Calculated properties

SbB5P6 (Amm2, orthorhombic) by r2SCAN+rVV10 => density of states within about 0.4 eV of the Fermi level 0.265 states/eV per atom
Al4NbTi (P2, monoclinic) by DFT-PBE => density of states within about 0.4 eV of the Fermi level 0.838 states/eV per atom
SrHfBi2Sb2 (Aem2), +3% biaxial strain in the (100) plane by WC => density of states within about 0.4 eV of the Fermi level 0.563 states/eV per atom
Co2FeB (Pnma, orthorhombic) by DFT-PBEsol => density of states within about 0.4 eV of the Fermi level 0.954 states/eV per atom, spin polarisation near the Fermi level -50.56 %, largest spin moment on one atom 2.265 μB
Ag2Sb8O21 (C2/m, monoclinic) by DFT-PBEsol => density of states within about 0.4 eV of the Fermi level 0.159 states/eV per atom
TaHf6C7 (C2/m, monoclinic) by rSCAN => density of states within about 0.4 eV of the Fermi level 0.156 states/eV per atom
NiCo2RuSi8 (C2/m, monoclinic), at 12 GPa by LDA (VWN) => density of states within about 0.4 eV of the Fermi level 0.332 states/eV per atom
Si7C4Ge3 (Cm, monoclinic), +3% uniaxial strain along [001] by PBE+D3 => density of states within about 0.4 eV of the Fermi level 0.139 states/eV per atom, energy relative to the unstrained cell 6.558 meV/atom, uniaxial stress, positive in tension 5.196 GPa
Si6C5Ge (P3m1) by r2SCAN+rVV10 (remark: doubtful) => density of states within about 0.4 eV of the Fermi level 0.135 states/eV per atom
Fe5CoNi2B8 (Pm) by rSCAN => density of states within about 0.4 eV of the Fermi level 0.467 states/eV per atom, spin polarisation near the Fermi level -16.59 %, largest spin moment on one atom 2.282 μB
Al3B5N8 (P3m1, trigonal) by DFT (LDA) => density of states within about 0.4 eV of the Fermi level 0.173 states/eV per atom
InBN2 (Cm) by rVV10 => density of states within about 0.4 eV of the Fermi level 0.234 states/eV per atom
Co2ZrH4 (I4_1/a, tetragonal), on the lattice of ZrV2H4 by DFT-PBEsol => density of states within about 0.4 eV of the Fermi level 0.621 states/eV per atom, spin polarisation near the Fermi level -51.08 %, largest spin moment on one atom 1.239 μB
W2Ta5C7 (R-3m, rhombohedral), +0.75% biaxial strain in the (0001) plane by DFT-r2SCAN => density of states within about 0.4 eV of the Fermi level 0.347 states/eV per atom, energy relative to the unstrained cell 2.417 meV/atom, mean in-plane stress, positive in tension 4.645 GPa
PtSn4Te10 (P-3m1, trigonal), at 4 GPa by DFT-r2SCAN => density of states within about 0.4 eV of the Fermi level 0.448 states/eV per atom
Co6MgP4 (P-6m2, hexagonal), on the lattice of MgRh6P4 by DFT-PBEsol => density of states within about 0.4 eV of the Fermi level 0.795 states/eV per atom, spin polarisation near the Fermi level -6.61 %, largest spin moment on one atom 0.266 μB